{"formula": "S-doped a-Ti0.50Si0.50/Si contact sample 26 (dopant on Si site 3, layer 1, coordination: 4 Ti + 3 Si)", "xc": "r²SCAN (VASP, relaxed)", "segregation energy with respect to a bulk site [eV]": -2.73, "ΔΦ_Bn [eV]": 0.114, "ΔV on dopant incorporation [Å3]": 5.48}
{"formula": "silicon contacted by amorphous Ti0.33Si0.67 (sample 1) with Sb in place of Si at site 1 of plane 2 (4 neighboring Si atoms)", "xc": "PET-MAD (a learned potential, unrelaxed)", "segregation energy with respect to a bulk site [eV]": -0.085}
{"formula": "sample 3 of the Si0.5Ge0.5/amorphous Ti0.33(Si,Ge)0.67 junction with Si replaced by In at site 2 of plane 1 (neighbour shell of 1 Ti, 3 Ge and 1 Si)", "xc": "HSE06+SOC", "segregation energy with respect to a bulk site [eV]": -1.24, "ΔΦ_Bn [eV]": 0.354}
{"formula": "tin substituted for silicon at site 1 (next to 3 Ge and 1 Si) in atomic plane 2 of wide sample 1 of an amorphous Ti0.50(Si,Ge)0.50 contact on Si0.5Ge0.5", "xc": "r²SCAN (VASP, relaxed)", "segregation energy with respect to a bulk site [eV]": -0.0915, "ΔΦ_Bn [eV]": -0.0209, "ΔV on dopant incorporation [Å3]": 6.61}